First-principles data

According to PBEsol, strontium lead titanium oxide (Sr4PbTi3O12) [P2_1, #4] has a formation enthalpy of -2.87 eV atom⁻¹.